r²SCAN run on amorphous InGaZnO4 (cooled at 270 K/ps), Zn atom (bonded to 3 O; to 4 O without the defect; 2.52 Å from the defect) at an O vacancy holding two H (charge +2; as one H on metal and a hydroxyl; the missing O was bonded to 1 In, 1 Ga and 2 Zn; nearest metals Ga at 1.8 Å, In at 2.1 Å, Zn at 2.4 Å, Zn at 2.5 Å and In at 3.5 Å) (remark: such values missed their lab check; a learned potential made the glass) finished: ⁶⁷Zn NQCC (C_Q) = 50.5 MHz, asymmetry η_Q of the quadrupole coupling tensor = 0.16